The complex formed by a lattice vacancy and H at an interstitial site in cubic diamond (C) (N↑ − N↓ equivalent to 1 μB at q = 0 and 2 μB at q = -1) was studied in HSE06 (remark: may be a broken-symmetry spin state; such values missed their lab check), where its reorganization energy in charge state 0, from the optimized geometry of charge state -1 equals 0.11 eV, its HR factor, q = 0, starting at the q = -1 geometry equals 1.3, its effective phonon energy ħΩ in charge state 0, along the 0/-1 configuration coordinate equals 87 meV, its reorganization energy in charge state -1, from the optimized geometry of charge state 0 equals 0.10 eV, its HR factor, q = -1, starting at the q = 0 geometry equals 1.2 and its effective phonon energy ħΩ in charge state -1, along the 0/-1 configuration coordinate equals 85 meV.
The complex formed by a substitutional Mg impurity at the In site and a missing O atom in bixbyite In2O3 (6-fold O-coordinated In site, mean distance 2.19 Å, total magnetic moment 1 μB for q = +2 and 0 μB for q = +1, metastable configuration for q = +1) was studied in HSE06 (remark: from an extrapolated curve; such values missed their lab check), where its reorganization energy in charge state +2, from the optimized geometry of charge state +1 equals 0.80 eV and its HR factor, q = +2, starting at the q = +1 geometry equals 24.
Within r²SCAN, N on O's site in monoclinic ZrO2 in P21/c (on the O site with 3 Zr neighbours at a mean 2.09 Å, net spin 1 μB at charge +4 and 0 μB at charge +3, in a metastable form at charge +4) (remark: it has rearranged away from the named sites; one charge is never the lowest (negative U); the spin is unsure; from an extrapolated curve; such values missed their lab check) is found to have a reorganization energy in charge state +4, from the optimized geometry of charge state +3 of 1.18 eV and a HR factor, q = +4, starting at the q = +3 geometry of 24.
Within r²SCAN, the complex formed by a substitutional Se dopant and Ni at an interstitial site in Si (N↑ − N↓ equivalent to 1 μB at q = +1 and 0 μB at q = 0) (remark: such values missed their lab check) is found to have a reorganization energy in charge state +1, from the optimized geometry of charge state 0 of 0.04 eV, a HR factor, q = +1, starting at the q = 0 geometry of 2.2, an effective phonon energy ħΩ in charge state +1, along the +1/0 configuration coordinate of 17 meV, a reorganization energy in charge state 0, from the optimized geometry of charge state +1 of 0.03 eV, a HR factor, q = 0, starting at the q = +1 geometry of 2.2 and an effective phonon energy ħΩ in charge state 0, along the +1/0 configuration coordinate of 14 meV.